Calculated properties

At the r²SCANh level, Sr24Ge7SiO40 (space group Imm2) shows a calculated band gap of 4.5 eV.
In the lab, Hf2Ni (I4/mcm) shows a band gap of 0 eV (C16, a metal, no gap). At the LDA level, Hf2Ni (space group I4/mcm, no. 140) shows a calculated band gap of 0.0 eV.
At the HSE06 level, TlCaCl3 (space group Cmcm, no. 63) shows a calculated band gap of 5.1 eV.
According to G0W0 with spin-orbit coupling, GeSiS4 (space group I-4, no. 82) has a calculated band gap of 4.0 eV.
According to HSE06, HfZrO4 (space group P21/c, no. 14) has a calculated band gap of 5.4 eV.
According to HSE06, La4Zn3O9 (space group Pnma, no. 62) has a calculated band gap of 3.4 eV.
At the r²SCAN+rVV10 level, Zr3AlN (space group Pm-3m, no. 221) shows a calculated band gap of 0.0 eV.
At the G0W0 with spin-orbit coupling level, KBaAsO4 (space group Pnma, no. 62) shows a calculated band gap of 7.2 eV.
According to r²SCAN, Mn3Al9Ge (space group P63/mmc) has a calculated band gap of 0.0 eV.
At the HSE06 level, CaBe2N2 (space group P-3m1, no. 164) shows a calculated band gap of 3.1 eV.
According to HSE06, Sc2O2S (space group P63/mmc, no. 194) has a calculated band gap of 3.2 eV.
At the PBE0 level, CaZnSiO4·H2O (space group Cc) shows a calculated band gap of 6.3 eV.